1. P6̄m2 NbN (101̄0) on Fm3̄m HfO₂ (111): r2SCAN+rVV10 with HSE06 band edges (remark: this method failed a lab check: a barrier's change between two metals on one substrate) n-type barrier height 2.93 eV, p-type barrier height 2.50 eV
2. Fd3̄m LiGa (100) grown on F4̄3m InSb (100): r2SCAN+rVV10 shortest film–substrate distance 2.60 Å, interface dipole (ID) -0.91 eV
3. ZrS₂/SnSe vdW heterojunction: r2SCAN+rVV10 with HSE06 band edges (remark: unreliable, as it has next to no gap) conduction band offset of ZrS₂ with respect to SnSe -1.238 eV
4. ZrCu₅/AlP (001) interface: r2SCAN with HSE06 band edges (remark: this method failed its lab check) n-type barrier height 0.42 eV, p-type barrier height 1.83 eV
5. Pbcn CaNb₂O₆ (010) grown on I4̄2d SiO₂ (110): r2SCAN+rVV10 shortest film–substrate distance 1.64 Å
6. amorphous Si0.8Y0.2O1.9 on GaN: r²SCAN (remark: a learned potential made the glass) insulator density 2.663 g cm⁻³, high-frequency dielectric constant of the insulator 2.348
7. Zr₂Ag/O-terminated diamond (001) interface: r2SCAN with HSE06 band edges (remark: this method failed its lab check) n-type barrier height 3.44 eV, p-type barrier height 1.86 eV
8. Ti₅Si₃/diamond (111) interface: r²SCAN energy per unit interface area 3.23 J/m^2
9. P31c Si3N4(10-10) on P42/mnm IrO2(100), which rearranged: r2SCAN+rVV10 (remark: carriers leaked into the film; an idealized interface; this method failed its lab check) inverse areal capacitance of the interface with ions free to relax 0.2 m²/F, ΔEOT in the static (relaxed-ion) limit 0.1 Å
10. Al (111) on SiC (101̄0) (4H structure): r2SCAN+rVV10 (remark: this method failed its lab check) separation work 2.66 J/m^2, adhesion energy Wad (capped at twice the metal's surface energy) 2.06 J/m^2, equilibrium wetting angle θeq 0 deg; vs measured: Al on SiC: work of adhesion = 1.45 J/m² (1373 K, liquid metal)
11. P-4m2 AlGaAs2(001) [zincblende (100)] on F-43m GaAs(100), fit 2: HSE06 (remark: not checked against measurements) valence band offset of AlGaAs₂ with respect to GaAs -0.25 eV, conduction band offset of AlGaAs₂ with respect to GaAs 0.18 eV; vs measured: the interface of GaAs with Ga0.5Al0.5As: valence band offset = 210 meV, or 0.21 eV (GaAs's edge is the higher, deduced from modulation-doped p-channel heterojunction)
12. 4H-SiC covered by a-Hf₀.₆Ge₀.₄O₂: dielectric-dependent PBE0 (remark: a learned potential made the glass) computed energy gap of the insulator 6.238 eV